Computed values

| compound | system | functional | remark | result |
|---|---|---|---|---|
| a-SiO2 with an OH site density of 4.1 sites/nm² | reaction O-[C5H13O2Si]* + MoF6 → O-MoF5* + [C5H13O2Si]F at a full inhibitor layer of trimethoxy(propyl)silane (bound by Si(nPr)(OMe)3 + H* → SiC5H13O2* + CH4O; 2.8 per nm²), less one molecule per cell,, 1.45 nm² cell, gas at 10 Pa | transition-state theory on r2SCAN+rVV10 | not checked against measurements; from a constrained structure, not a true saddle; one patch of a glass that a learned potential made; the slab has a lower form; with estimated vibrations | log10 of the prefactor of the reaction from the adsorbed state in s⁻¹ at 400 °C 11.1; log10(k/s⁻¹) from the adsorbed state at 400 °C -1.2 |
| clean (110) facet of W | reaction Mo(CO)6 → Mo(CO)5* + CO* at a full inhibitor layer of benzaldehyde (bound by benzaldehyde → C7H5O* + ½ H2; 2.0 per nm²), less one molecule per cell,, 1.48 nm² cell, gas at 10 Pa | transition-state theory on r2SCAN+rVV10 | not checked against measurements; from a constrained structure, not a true saddle; with estimated vibrations | log10 of the prefactor of the reaction from the adsorbed state in s⁻¹ at 250 °C 13.1; log10(k/s⁻¹) from the adsorbed state at 250 °C 12.5 |
| clean (0001) facet of Ru | reaction Hf(NMe2)4 → C8H23HfN4* + H* (by C-H scission; Hf(NMe2)4 = tetrakis(dimethylamido)hafnium) at a full inhibitor layer of butylamine (bound by BuNH2 → C4H10N* + ½ H2; 2.5 per nm²), 1.57 nm² cell, gas at 10 Pa | transition-state theory on r2SCAN+rVV10 | not checked against measurements; with estimated vibrations | log10 of the prefactor of the reaction from the adsorbed state in s⁻¹ at 250 °C 8.6; log10(k/s⁻¹) from the adsorbed state at 250 °C -0.3 |
| amorphous Si3N4 with surface densities of 4.3 NH2 and 4.3 NH per nm² | reaction [C4H10N]H* + Hf(NMe2)4 → [C4H10N]Hf(NMe2)3* + HNMe2 (Hf(NMe2)4 = tetrakis(dimethylamido)hafnium) at a full inhibitor layer of butylamine (bound by BuNH2 → C4H11N*; 1.7 per nm²), 1.16 nm² cell, gas at 10 Pa | transition-state theory on r2SCAN+rVV10 | not checked against measurements; an unconfirmed saddle; its edge-sharing tetrahedra may be unusually reactive; one patch of a glass that a learned potential made; other bonds change too; the slab has a lower form; with estimated vibrations | log10 of the prefactor of the reaction from the adsorbed state in s⁻¹ at 250 °C 13.1; log10(k/s⁻¹) from the adsorbed state at 250 °C 5.2 |